## Fe at the Σ9 symmetric tilt boundary with GB plane (114) and tilt axis [1-10] in bcc Mo, substitutional at the most open Mo site, one solute per 0.84 nm²
r²SCAN results
remark: this method missed its lab check
segregation energy from substitutional solution in bulk molybdenum (negative when the solute is bound): -0.05 eV